intermetallic SrPd$_{2}$Al (No. 194) | r2SCAN meta-GGA | reflectance (450 nm) 39 % | reflectance (550 nm) 50 % | reflectance (633 nm) 64 % | reflectance (650 nm) 66 %
silver palladium oxide AgPd$_{3}$O$_{6}$ (No. 65) | r2SCAN meta-GGA | reflectance (450 nm) 44 % | reflectance (550 nm) 45 % | reflectance (633 nm) 45 % | reflectance (650 nm) 48 %